DFT results

- (101) Sc$_2$Co surface (#140), film 6.3 angstroms in thickness: GGA-PBE WF 3.42 eV
- (111) PtCu$_3$ surface (#221), film 6.5 angstroms in thickness: GGA-PBEsol WF 5.22 eV
- Ni$_2$In$_3$, (0001)-cut slab, thickness ~10 Å, Au replacing the outermost In atoms: vdW-DF WF 4.43 eV
- NbWS$_4$, Sc substitutional on Nb ($\mathrm{Sc_{Nb}}$) in a sheet, substitution level 1/6: GGA-PBE WF 5.97 eV
- (100) LaCu$_2$Sn$_2$ surface (#129), film 6.8 angstroms in thickness: r²SCAN WF 4.02 eV
- indium monoselenide (InSe), Si substitutional on In ($\mathrm{Si_{In}}$) in a sheet, substitution level 1/18: LDA (remark: doubtful) WF 4.28 eV
- (100) Zr$_4$AgCu surface (#12), film 5.7 angstroms in thickness: r²SCAN WF 3.81 eV
- NbP2 (C2/m), (100) surface, 7.7 Å film: r²SCAN WF 3.79 eV
- (100) Hf$_3$ZrN$_4$ surface (#44), film 7.8 angstroms in thickness: LDA WF 4.14 eV
- (110) MnNiAlSi surface (#216), film 4.0 angstroms in thickness: r²SCAN WF 4.58 eV
- TiSi, (010) film, about 12 Å thick, with Zr for the outermost Ti: GGA-PBEsol WF 3.27 eV
- SnSTe, two-dimensional (2D) nanosheet: HSE (remark: doubtful: this k-mesh is coarse for a metal) WF 5.65 eV